DFT results

Cu3YP2 (P-1), neutral phosphorus vacancy (5-fold site), 24-atom supercell, referenced to the pure elements; HSE06 (remark: doubtful: it includes the strain energy of another functional's geometry); defect formation energy: 0.91 eV
YGaSe2 (R-3m), neutral Y vacancy, 28-atom cell, from the pure elements; vdW-DF-cx (remark: doubtful: it includes the strain energy of another functional's geometry); defect formation energy: 6.56 eV
GaScO3 (R3), neutral gallium self-interstitial, 40-atom supercell, referenced to the pure elements; r2SCAN (remark: doubtful); defect formation energy: 3.61 eV
Au3K3As2 (R-3m), neutral arsenic vacancy, 32-atom supercell, referenced to the pure elements; PBEsol; defect formation energy: 2.15 eV
PtSn3S4Se4 (Pm), neutral tin vacancy (next to 2 S and 4 Se), 24-atom supercell, referenced to the pure elements; SevenNet-l3i5+D3(BJ) (machine-learned potential); defect formation energy: 3.52 eV
Rb2GeCl4Br2 (I4/mmm), neutral rubidium vacancy, 36-atom supercell, referenced to the pure elements; HSE06 (remark: doubtful: it includes the strain energy of another functional's geometry); defect formation energy: 5.78 eV
InBi2O4F (C2/m), neutral oxygen vacancy (4-fold site), 24-atom supercell, referenced to the pure elements; HSE06; defect formation energy: 3.71 eV
Hf2Zr2S5Te3 (P1), neutral S vacancy (site 2 of 5), 24-atom cell, from the pure elements; r2SCAN+D3(BJ); defect formation energy: 4.35 eV